{"compound": "amorphous Zn48Ge30Ga22 oxide", "method": "r2SCAN with HSE06's shift", "remark": "a learned potential made the glass", "n at 633 nm": 1.875}